Calculated properties

Zn$_{4}$P$_{6}$N$_{12}$S [I$\bar{4}$3m]; r²SCAN; isochoric specific heat at 298 K: 0.527 J/(g K)
InSbSe [Cm], at 300 K; r²SCAN+rVV10; lattice thermal conductivity within one 100 nm grain (a): 1.4 W/(m K); lattice thermal conductivity within one 100 nm grain (b): 3.4 W/(m K); lattice thermal conductivity within one 100 nm grain (c): 0.86 W/(m K)
Ga2TeSe2 [Cc]; r²SCAN+rVV10; isochoric specific heat at 298 K: 0.278 J/(g K)
AgPS [Pnma], p-type carriers; HSE06 + spin-orbit coupling; Seebeck coefficient at 900 K (doping 1e+18 per cm³): 332 μV/K; Seebeck coefficient at 900 K (doping 1e+19 per cm³): 378 μV/K; Seebeck coefficient at 900 K (doping 1e+20 per cm³): 197 μV/K; Seebeck coefficient at 900 K (doping 1e+21 per cm³): 74 μV/K
Mg14ZnNiO16 [P4/mmm]; r²SCAN+U; rms displacement at 298 K (O, c): 0.063 Å; rms displacement at 298 K (O, perpendicular to c): 0.063 Å
ZnCa$_{2}$SbP [P2$_{1}$/m]; r²SCAN and r²SCAN+rVV10; electronic permittivity: 9.50; ionic permittivity: 6.81; refractive index: 3.08; birefringence: 0.517; reflectance below the gap: 0.260; electronic polarisability: 23.2 Å³ per formula unit
AlB2-type zirconium diboride, absolute temperature 300 K; r²SCAN; frequency below which heat is carried (50%): 141 cm-1; frequency below which heat is carried (90%): 233 cm-1
Ni2TiO4 [Fd-3m], at 600 K; r²SCAN+U; median free path (heat carriers): 51 nm; median speed (heat carriers): 3.7 km/s; median lifetime (heat carriers): 11 ps